{"compound": "Fe2LaBaO6", "space_group": "Fm-3m", "method": "MACE-MPA-0 (machine-learned potential)", "remark": "doubtful: the cell and its end members may not have kept one structure", "energy of mixing ΔE_mix (reference states: BaFeO3 and LaFeO3, both in space group Pm-3m) [meV atom⁻¹]": -36.62}